First-principles data

elementary step TiHCl* → TiH* + Cl* at the N/Ti-terminated (100) surface of TiN / harmonic transition-state theory on r²SCAN+rVV10//rev-vdW-DF2 (remark: the same calculation in rev-vdW-DF2 missed its lab check on barriers) / decadic logarithm of the forward rate coefficient in s⁻¹ at 200 °C: -4.9 / decadic logarithm of the forward rate coefficient in s⁻¹ at 300 °C: -1.8 / decadic logarithm of the forward rate coefficient in s⁻¹ at 400 °C: 0.4 / 300 °C reverse rate constant per site at unit coverages, log10(k/s⁻¹): 10.3
SrTiO₃ (perovskite, 8 f.u.) with 1 Sc-for-Ti and 1 Ta-for-Ti substitutions, lowest-energy configuration found, zero stress, space group P1, pseudocubic axes with a ≤ b ≤ c / DFT (PBEsol) (remark: the same calculation in r2SCAN+rVV10 missed its lab check; functionals give different space groups; the cell is polar, so this may be a frozen ferroelectric's response; omits the quantum motion that keeps real SrTiO3 non-polar) / ω_soft (E ∥ a): 38 1/cm / soft TO mode frequency for E ∥ b: 38 1/cm / soft-mode frequency ωs in the c direction: 128 1/cm / soft-mode fraction of the ionic dielectric constant along a: 0.20 / relative weight of the soft mode in the phonon part of the permittivity (E ∥ b): 0.18 / soft-mode dielectric strength normalised to the sum over all polar phonons (E ∥ c): 0.12
the gas-phase ion-pair formation e⁻ + Pt(CO)2(PF3) → Pt(CO)(PF3)⁻ + CO⁺ + e⁻ / B2GP-PLYP-D3(BJ)//ωB97X-D3(BJ) (remark: not checked against measurements) / 0 K thermochemical threshold energy: 14.26 eV
amorphous oxide with a metal composition of In:Ga:Zn = 4:2:3, O atom (of a hydroxyl; neighbours Zn at 2.12 Å (which has 4 O), In at 2.22 Å (6 O), In at 2.38 Å (4 O); H at 0.975 Å; 0.98 Å from the defect) at interstitial H (charge -1; as a hydroxyl; nearest metals Zn at 2.7 Å, Ga at 2.7 Å, Zn at 2.7 Å, In at 2.8 Å and In at 3.0 Å) / DFT (r2SCAN) (remark: not checked against measurements; a learned potential made the glass; metals trap two of the electrons, and in HSE06 such forms are almost never as stable as charge +1; includes a lasting rearrangement of the glass; without the cell's charged background, about 0.2 eV higher per unit of positive charge; with the core hole its sign may differ) / initial-state O 1s core-level binding energy shift relative to the O average in the defect-free film: 0.30 eV / change in the atom's initial-state O 1s binding energy on introducing the defect: 0.39 eV
gas-phase reaction BHF2 → BF + HF / transition-state theory on ωB97M(2)//PBE0-D3(BJ) with Lindemann falloff (remark: the same calculation in ωB97M-V missed its lab check on main-group rates) / common logarithm of the gas-phase rate coefficient in s⁻¹ at 300 °C, N₂ pressure 100 Pa: -26.8
SiH₃ on Ni-terminated delta-Ni₂Si(100), cell setting b < a < c, surface cell area 1.05 nm² / rev-vdW-DF2 / Φ at 7.6 adsorbates per nm²: 5.16 eV / mean Bader charge per adsorbate at 7.6 per nm²: 0.20 e
surface reaction HCHO_ads → HCO_ads + H_ads on single-crystal Mo(110) / optB88-vdW//rev-vdW-DF2 (remark: not checked against measurements) / reaction energy for separately adsorbed reactants and products: -0.44 eV
gaseous WH, name: tungsten monohydride / binary-encounter-Bethe (BEB) theory on Hartree-Fock orbitals with an ωB97M-V threshold (remark: not checked against measurements; its ionization threshold is unsure; Hartree-Fock's electronic state may differ from DFT's) / peak value of the total electron ionisation cross-section Q_ion: 7.15 Å² / peak position of the electron-impact ionization cross section: 56 eV
cleavage of the Si–Si bond in the Si cluster model Si(SiH₃)₂(OH)-SiH₃ by aqueous HF₂⁻, 1 M etchant, 4 more waters treated explicitly, associative channel / ωB97M-V/C-PCM//B3LYP-D4 (remark: this method missed its lab check) / largest free energy barrier at 25 °C measured from the reactants or any preceding minimum: 70.7 kJ mol⁻¹ / log10 of the pseudo-first-order Eyring rate constant per bond in s⁻¹ at 25 °C and 1 mol/L etchant: 0.4
B1 MgO with 6 substitutional Be on the Mg sublattice per 16-formula-unit supercell, lowest-energy configuration found, zero stress, space group P1, pseudocubic axes with a ≤ b ≤ c / DFT (PBEsol) (remark: the same calculation in PBEsol on the r2SCAN+rVV10 structure missed its lab check; the rock-salt cell is probably only metastable; the rock-salt cell is far from its ideal form) / clamped-ion permittivity ε∞,a: 3.07 / electronic dielectric constant ε∞ along b: 3.05 / c-axis electronic dielectric constant: 3.12
gaseous SiO(OH), name: hydroxooxosilicon / B2GP-PLYP-D3(BJ)//ωB97X-D3(BJ) (remark: not checked against measurements) / VIE: 10.17 eV / adiabatic IE: 9.08 eV / vertical electron affinity: 2.12 eV / EA_ad: 2.49 eV / first VDE of the corresponding monoanion: 2.93 eV
amorphous SiO₂ surface with a coverage of 4.1 OH/nm², etch step (*O)3SiF + ClF3(g) → (*O)2SiF2 + *OClF2 (ClF3 breaking the Si-O back bond), cleavage of the 1.63 Å bond of the Si initially coordinated by F at 1.59 Å and O at 1.60, 1.61 and 1.63 Å, cell area 1.45 nm² / rev-vdW-DF2//r²SCAN+rVV10 (remark: r2SCAN+rVV10 missed its lab check on barriers; a lower path may exist; one patch of a glass that a learned potential made; one site of one small amorphous model; the reference surface relaxed to a lower form; the surface is metastable, as it has a lower form) / energy barrier from the adsorbed reactants to the transition state: 0.77 eV / energy of the transition state with respect to the infinitely separated reactants: 0.11 eV / activation energy of the reverse reaction: 1.35 eV / overall forward barrier (maximum energy rise between any two states in reaction order): 0.77 eV
gas-phase dissociative ionization e⁻ + Si(allyl)F3 → Si(allyl)F2⁺ + F + 2 e⁻ / r²SCAN-D4//ωB97X-D3(BJ) (remark: not checked against measurements) / 0 K thermochemical threshold energy: 14.10 eV
wurtzite-structure GaN with 8.33% of its cation sites occupied by Y, (0001) film, -1% biaxial strain, Ga₄₄Y₄N₄₈ SQS cell, homogeneous polarization switching via the h-BN-like structure / DFT (LDA) (remark: the same calculation in r2SCAN+rVV10 missed its lab check; real films switch at far lower fields) / intrinsic coercive field from the maximum slope of the switching path, forward: 45.5 MV/cm / intrinsic coercive field for backward switching, from the steepest slope of the energy path: 45.5 MV/cm
gas-phase dissociative electron attachment e⁻ + Ge(OH)(hfac) → Ge(OH)⁻ + hfac, hfac: hexafluoroacetylacetonato / r²SCAN-D4//ωB97X-D3(BJ) (remark: not checked against measurements) / 0 K thermochemical threshold energy: 3.47 eV
wurtzite ZnO with 4.17% Li and 4.17% Sc on the cation sublattice, fully relaxed Zn₄₄Li₂Sc₂O₄₈ supercell, one special quasi-random structure / r²SCAN+rVV10 (remark: the same calculation in HSE06 missed its lab check) / calculated band gap Eg (counting any defect levels): 1.37 eV